HSE12s run on (10-10) hexagonal Pd6Ge2S surface in P-62m, 17.9 Å slab finished: density of states within about 0.2 eV of the Fermi level = 0.335 states/eV per atom
PET-OMat-S (machine-learned potential) run on tetragonal intermetallic VPd2Ag in P4/mmm, Cu at the Pd position, 1 of 16 replaced finished: substitution energy = 0.60 eV